Simulation summary

compound, space group, system, functional, remark, magnetic moment per atom [μB/atom]
tetragonal MnPdNiGa, I-4m2, -, r2SCAN+SOC, -, 1.13
(001) cubic Cr2Al3 surface, P4132, d_slab = 8.1 Å, DFT (PBEsol), "doubtful: the cells may be in different spin or electronic states, so their differences needn't come from the stated change", 0.08
(100) tetragonal Li3UO4 surface, I4/mmm, d_slab = 11.1 Å, DFT (PBEsol), -, 0.12
(100) tetragonal NpPd2Ge2 surface, I4/mmm, d_slab = 8.2 Å, DFT (LDA), -, 0.85
(10-10) hexagonal Y3MnAl3Ge2 surface, P-62m, d_slab = 11.9 Å, optB88-vdW, not the ground state, 0.27
Fe5Co2Ni5, C2/m, -, BEEF-vdW, -, 1.61
Fe2Ga2S5, P-3m1, "sheet, 1 layer", hybrid DFT (HSE06), not the ground state, 0.89
Ru2Co3, -, "(100)-cut slab, film thickness ~11 Å, {211}-oriented with respect to the parent cubic axes", HISS, -, 1.83
tetragonal Pd4Ni5, I4/mmm, -, DFT (PBEsol), -, 0.54
tetragonal CoNi2Ga, P4/mmm, -, DFT (PBEsol), -, 0.46
(100) tetragonal TbScGe surface, I4/mmm, d_slab = 8.4 Å, DFT (PBEsol), -, 2.17
RuFeSi, Cmcm, "(100) surface, 3.8 Å film", DFT (LDA), -, 0.47